[r2SCAN molecular dynamics] aminated m-HfO2(001) holding bridging NH2 and bridging OH at 3.8 and 3.8 per nm² respectively, recoil ejection of Hf(NH2) from the surface, collective outward surface-normal recoil of 14.65 eV on Hf(NH2) with its co-shared ligands, 5 Hf-O and 1 N-Hf substrate bonds, Hf 2.15 Å below the highest atom, 1.06 nm² cell, 0 K, one trajectory (remark: may be off, as the trajectory didn't conserve energy well): potential energy change ΔV at 176.8 fs along the trajectory = 10.74 eV, potential energy change ΔV at 222.08 fs along the trajectory = 9.52 eV, potential energy change ΔV at 273.07 fs along the trajectory = 10.91 eV, potential energy change ΔV at 337.57 fs along the trajectory = 10.64 eV, potential energy change ΔV at 406.41 fs along the trajectory = 10.89 eV